Computed values

r2SCAN+rVV10 gives α-quartz SiO2(10-10) with 7.6 vicinal silanols per nm², after replacing 5.3 OH per nm² by F (1.31 nm² cell) an E_VBM − E_vac for the upper half of the slab of -8.72 eV and a lowest empty level of the top half of the slab, measured from vacuum of -1.77 eV.